DFT results

PBEsol run on CaPb2Zr3O9 (space group #38) finished: lattice constant a = 12.31 Å, lattice constant b = 5.821 Å, lattice constant c = 5.997 Å, density = 6.741 g/cm³, mean distance to the nearest neighbour = 2.086 Å
PBE+D3(BJ) run on cinnabar-type HgO finished: lattice constant a = 3.663 Å, lattice constant c = 8.837 Å, density = 10.51 g/cm³ [experiment: a = 3.577, c = 8.681 Å (trigonal), density 11.14 g/cm³ (trigonal)]
PBE run on wurtzite ZnO (space group #186), ε_[0001] = +0.5%, uniaxial finished: lattice constant a = 3.282 Å, lattice constant c = 5.333 Å, density = 5.434 g/cm³, mean distance to the nearest neighbour = 2.004 Å, shortest distance from Zn to its first shell of neighbours = 2.004 Å, longest distance from Zn to its first shell of neighbours = 2.013 Å [experiment: unstrained ZnO (P63mc): density 5.61 g/cm³ (bulk); unstrained ZnO (wurtzite, P63mc): a = 3.249, c = 5.204 Å]
PBE run on TiCrN2 (space group #156), ε_[0001] = -0.75%, uniaxial finished: lattice constant a = 3.231 Å, lattice constant c = 5.072 Å, density = 4.630 g/cm³, mean distance to the nearest neighbour = 1.948 Å, shortest distance from Ti to its first shell of neighbours = 1.975 Å, longest distance from Ti to its first shell of neighbours = 1.977 Å
PBE run on PbCdS2 (space group #156), under an applied pressure of 3 GPa finished: lattice constant a = 4.144 Å, lattice constant c = 7.713 Å, density = 5.554 g/cm³, mean distance to the nearest neighbour = 2.588 Å, shortest distance from S to its first shell of neighbours = 2.518 Å, longest distance from S to its first shell of neighbours = 2.748 Å
PBEsol run on Ga4Al3As7 (space group #160), ordered, space group R3m, 14% unlike pairs finished: lattice constant a = 4.011 Å, lattice constant c = 68.71 Å, density = 4.603 g/cm³, mean distance to the nearest neighbour = 2.454 Å
PBE run on SiO2 (space group #180), under an applied pressure of 6 GPa finished: lattice constant a = 5.041 Å, lattice constant c = 5.566 Å, density = 2.443 g/cm³, mean distance to the nearest neighbour = 1.617 Å [experiment: SiO2 (β-quartz, P6222) at ambient pressure: a = 5.01, c = 5.47 Å, density 2.53 g/cm³]
PBE+U run on Li2MnNiF7 (space group #74) finished: lattice constant a = 7.159 Å, lattice constant b = 10.24 Å, lattice constant c = 7.163 Å
PBE run on NaSr2CBr (space group #99) finished: lattice constant a = 5.481 Å, lattice constant c = 5.121 Å, density = 3.132 g/cm³, mean distance to the nearest neighbour = 2.734 Å, shortest distance from Br to its first shell of neighbours = 3.236 Å, longest distance from Br to its first shell of neighbours = 3.236 Å
PBE run on Cd4SeTe3 (space group P3m1), -1% biaxial strain in the (0001) plane finished: lattice constant a = 4.561 Å, lattice constant c = 15.19 Å, density = 5.532 g/cm³, mean distance to the nearest neighbour = 2.785 Å, shortest distance from Cd to its first shell of neighbours = 2.687 Å, longest distance from Cd to its first shell of neighbours = 2.870 Å
r2SCAN run on TiGeSiO6 (space group #3) finished: lattice constant a = 5.276 Å, lattice constant b = 5.931 Å, lattice constant c = 5.423 Å, density = 2.713 g/cm³, mean distance to the nearest neighbour = 1.676 Å, β of the conventional cell = 118.1 °
r2SCAN run on HfZrWC (space group #187), ε_[0001] = -2%, uniaxial finished: lattice constant a = 3.142 Å, lattice constant c = 15.16 Å, density = 11.93 g/cm³, mean distance to the nearest neighbour = 2.409 Å, shortest distance from Zr to its first shell of neighbours = 3.057 Å, longest distance from Zr to its first shell of neighbours = 3.209 Å
PBEsol run on In2BAlN4 (space group #82), ε_biax = +2% in the (001) plane finished: lattice constant a = 4.655 Å, lattice constant c = 8.313 Å, density = 5.962 g/cm³, mean distance to the nearest neighbour = 1.792 Å, shortest distance from In to its first shell of neighbours = 2.157 Å, longest distance from In to its first shell of neighbours = 2.220 Å
PBEsol run on Sc2YN3 (space group #139), ε_biax = +1.6% in the (001) plane finished: lattice constant a = 3.326 Å, lattice constant c = 13.69 Å, density = 4.843 g/cm³, mean distance to the nearest neighbour = 2.213 Å, shortest distance from Y to its first shell of neighbours = 2.352 Å, longest distance from Y to its first shell of neighbours = 2.360 Å
PBE run on Ni2GaAs (space group Pmc21) finished: lattice constant a = 3.567 Å, lattice constant b = 5.793 Å, lattice constant c = 5.357 Å, density = 7.860 g/cm³, mean distance to the nearest neighbour = 2.362 Å, shortest distance from Ga to its first shell of neighbours = 2.396 Å
PBEsol run on Sn3Ge2Si (space group #44) finished: lattice constant a = 4.290 Å, lattice constant b = 12.78 Å, lattice constant c = 6.081 Å, density = 5.273 g/cm³, mean distance to the nearest neighbour = 2.519 Å
PBE+D3(BJ) run on Cd2HgBr3I3 (space group I-4m2), at 2 GPa finished: lattice constant a = 4.856 Å, lattice constant c = 23.51 Å, density = 6.266 g/cm³, mean distance to the nearest neighbour = 2.880 Å, shortest distance from Br to its first shell of neighbours = 2.827 Å, longest distance from Br to its first shell of neighbours = 3.433 Å
r²SCAN+D3(BJ) run on MgSn5O6 (space group #99), ε_biax = +1.6% in the (001) plane finished: lattice constant a = 3.881 Å, lattice constant c = 14.02 Å, density = 5.615 g/cm³, mean distance to the nearest neighbour = 2.171 Å, shortest distance from Sn to its first shell of neighbours = 2.216 Å, longest distance from Sn to its first shell of neighbours = 2.261 Å
PBE run on Heusler MnRh2Sn (space group #225) finished: lattice constant a = 6.293 Å, density = 10.11 g/cm³, mean distance to the nearest neighbour = 2.725 Å [experiment: a = 6.242 Å (L2_1 Heusler, 293 K)]
r2SCAN run on Na2La2Si3O10 (space group #139), ε_biax = -0.8% in the (001) plane finished: lattice constant a = 3.499 Å, lattice constant c = 29.57 Å, density = 5.210 g/cm³, mean distance to the nearest neighbour = 1.887 Å, shortest distance from Na to its first shell of neighbours = 2.288 Å, longest distance from Na to its first shell of neighbours = 2.489 Å
rVV10 run on GeBi3InTe7 (space group #156), under an applied pressure of 1 GPa finished: lattice constant a = 4.402 Å, lattice constant c = 23.72 Å, density = 7.122 g/cm³, mean distance to the nearest neighbour = 3.071 Å, shortest distance from Ge to its first shell of neighbours = 3.029 Å, longest distance from Ge to its first shell of neighbours = 3.047 Å
PBEsol run on orthorhombic NaO4Cl (space group #63) finished: lattice constant a = 7.122 Å, lattice constant b = 6.452 Å, lattice constant c = 7.148 Å, density = 2.476 g/cm³, mean distance to the nearest neighbour = 1.617 Å [experiment: a = 6.49 Å (oC24, on the paper's own axes), density 2.5357 g/cm³ (orthorhombic)]
PBE run on Fe6GaSn (space group #187), under an applied pressure of 7.5 GPa finished: lattice constant a = 5.235 Å, lattice constant c = 4.215 Å, density = 8.689 g/cm³, mean distance to the nearest neighbour = 2.510 Å, shortest distance from Fe to its first shell of neighbours = 2.428 Å, longest distance from Fe to its first shell of neighbours = 2.807 Å
PBEsol run on Co (space group Fm-3m) finished: lattice constant a = 3.462 Å, density = 9.431 g/cm³, mean distance to the nearest neighbour = 2.448 Å [experiment: a = 3.55 Å (β, fcc), density 8.8 g/cm³ (fcc, 298 K)]
PBEsol run on Li2AgHF2 (space group #164), ε_biax = +1.5% in the (0001) plane finished: lattice constant a = 2.949 Å, lattice constant c = 8.082 Å, density = 4.385 g/cm³, mean distance to the nearest neighbour = 2.096 Å, shortest distance from H to its first shell of neighbours = 2.073 Å, longest distance from H to its first shell of neighbours = 2.073 Å
PBE run on InVC2 (space group #156) finished: lattice constant a = 3.507 Å, lattice constant c = 10.54 Å, density = 5.614 g/cm³, mean distance to the nearest neighbour = 1.997 Å, shortest distance from C to its first shell of neighbours = 1.830 Å, longest distance from C to its first shell of neighbours = 2.218 Å
PBE run on Mo2PtAg (space group #25) finished: lattice constant a = 2.745 Å, lattice constant b = 4.559 Å, lattice constant c = 5.055 Å, density = 12.99 g/cm³, mean distance to the nearest neighbour = 2.745 Å, shortest distance from Pt to its first shell of neighbours = 2.745 Å
PBEsol run on V2SnGe (space group #47), under an applied pressure of 12 GPa finished: lattice constant a = 3.378 Å, lattice constant b = 3.900 Å, lattice constant c = 4.436 Å, density = 8.331 g/cm³, mean distance to the nearest neighbour = 2.580 Å, shortest distance from V to its first shell of neighbours = 2.580 Å
PBEsol run on BaSrTi2O6 (space group #225) finished: lattice constant a = 7.876 Å, density = 5.665 g/cm³, mean distance to the nearest neighbour = 2.132 Å, shortest distance from Ba to its first shell of neighbours = 2.785 Å, longest distance from Ba to its first shell of neighbours = 2.785 Å
r2SCAN run on HfNbAlC (space group #164), ε_[0001] = +3%, uniaxial finished: lattice constant a = 3.164 Å, lattice constant c = 14.54 Å, density = 8.178 g/cm³, mean distance to the nearest neighbour = 2.398 Å, shortest distance from Hf to its first shell of neighbours = 2.235 Å, longest distance from Hf to its first shell of neighbours = 2.235 Å
PBE run on scheelite-type HfGeO4 finished: lattice constant a = 4.899 Å, lattice constant c = 10.62 Å, density = 8.208 g/cm³, mean distance to the nearest neighbour = 1.853 Å [experiment: a = 4.849 Å (scheelite, X-ray diffraction)]
PBE+D3(BJ) run on VPtSe4 (space group #12), ε_biax = -1.2% in the (100) plane finished: lattice constant a = 12.49 Å, lattice constant b = 3.513 Å, lattice constant c = 6.221 Å, density = 7.862 g/cm³, mean distance to the nearest neighbour = 2.501 Å, shortest distance from Pt to its first shell of neighbours = 2.514 Å